First-principles data

With PBEsol ΔSCF on r2SCAN+rVV10 geometries, we obtain for a surface Ir atom (bonded to 9 Ir, and to Mo of the adsorbate; 0.1 Å above the adsorbate-free surface's top heavy atom) beside reacted MoOCl4 (split into Cl3MoO (on Ir) and Cl (on Ir)) on clean Ir(111) (coverage = 0.98/nm2) (remark: its lab check passed, but had no case like this; other products may be lower) a BE(Ir 4f7/2) relative to the Fermi edge with single-line experimental calibration of 60.67 eV and an Ir 4f7/2 CLS relative to the substrate component of -0.14 eV.